Formula; Space group; System; Functional; Remark; Log10 of the vacancies per host atom needed to trap half of the Cl (100 °C); Log10 of the vacancies per host atom needed to trap half of the Cl (400 °C); Log10 of the vacancies per host atom needed to trap half of the Cl (800 °C)
Ni₂Al₃; #164; chlorine trapped by the nickel vacancy; r2SCAN+rVV10 on rescaled r2SCAN geometries; "not checked against measurements; the lowest interstitial has a host atom off its site, which may take a high barrier to reach; in the undisturbed crystal it would dissolve less, bind to vacancies much more strongly and perhaps move faster"; -19.7; -10.7; -6.6
PtAl₂ (platinum dialuminide); #225; chlorine trapped by the aluminum vacancy; RPBE on rescaled r2SCAN geometries; "not checked against measurements; the lowest interstitial has a host atom off its site, which may take a high barrier to reach; in the undisturbed crystal it would dissolve less, bind to vacancies much more strongly and perhaps move faster"; -8.1; -4.3; -2.6
TiB₂ (titanium diboride); #191; chlorine trapped by the titanium vacancy; r2SCAN; not checked against measurements; -92.9; -52.1; -33.2
Ti₂CN; #141; chlorine trapped by the carbon vacancy; r2SCAN+rVV10 on rescaled r2SCAN geometries; "not checked against measurements; the lowest interstitial has a host atom off its site, which may take a high barrier to reach; in the undisturbed crystal it would dissolve less, bind to vacancies much more strongly and perhaps move faster; the small cell strains the interstitial, raising its energy; the lone vacancy reconstructs, with one N atom moved from its own site to a site of C"; -83.9; -46.3; -28.9